Within rSCAN, Pb at the In position (site 5 of 5) in Ni₆CuIn₅ (Pmm2) (x_Pb = 20%) is found to have a D(E) averaged from about 0.4 eV below to about 0.4 eV above EF of 0.465 states/eV per atom.